Computed values

## 1H-WS2 monolayer (free-standing) with two nearest-possible S vacancies on opposite faces, plus one Br atom, at the landing position
r2SCAN+rVV10 results
calculated gap between the filled and empty levels at Γ (in a periodic sheet of 79 atoms): 0.58 eV

## one Ar atom on free-standing monolayer h-BN with a 13-atom hole (the three rings about one B) whose 9 rim atoms each carry one H, in its physisorption well
r2SCAN+rVV10 results
calculated gap between the filled and empty levels at Γ (in a periodic sheet of 92 atoms): 5.05 eV